Simulation summary

Within r2SCAN with a full core hole, an O atom (neighbours Ga at 1.89 Å (which has 4 O), Zn at 1.98 Å (4 O), Zn at 2.07 Å (4 O), In at 2.24 Å (5 O); 3.23 Å from the defect) at an O vacancy (charge +2; the missing O was bonded to 1 In, 1 Ga and 1 Zn; nearest metals Zn at 2.0 Å, Ga at 2.3 Å, In at 2.5 Å, Ga at 3.1 Å and Ga at 3.3 Å) in amorphous InGaZnO4 (1 eV broadening, energy scale calibrated to ZnO's measured peak) (remark: such values missed their lab check; a learned potential made the glass) is found to have a photon energy at which the O K-edge absorption cross section first reaches 0.25 Mb of 532.65 eV, a normalized first moment of the O K-edge XAS spectrum over 528–548 eV of 538.37 eV, an energy of the 1st of 3 peaks in the oxygen K-edge X-ray absorption spectrum of 534.4 eV, an energy of the 2nd of 3 peaks in the O K-edge XANES of 537.3 eV and an O K-edge XANES peak position (peak 3 of 3) of 542.5 eV.